Computed values

BiScS3, isolated sheet | PBEsol | electron affinity χ: 4.57 eV
GeSb2S4, isolated sheet | rev-vdW-DF2 (remark: doubtful) | electron affinity χ: 6.11 eV
ordered SnSe0.5S1.5, isolated sheet, biaxially strained in plane by +0.75% | revPBE | electron affinity χ: 5.19 eV
HfS2, isolated sheet, biaxially strained in plane by +1.5% | HSE06@PBE | electron affinity χ: 4.61 eV
GeTe, isolated sheet | HSE03 | electron affinity χ: 3.37 eV
ordered InSe0.5S0.5, isolated sheet | PBEsol (remark: doubtful) | electron affinity χ: 4.54 eV
PtSe2, isolated sheet | PBE | electron affinity χ: 4.38 eV
ScSb3Se2Te4, sheet, +2.4% uniaxial strain in its plane, at right angles to a shortest lattice vector | PBEsol (remark: doubtful) | electron affinity χ: 4.24 eV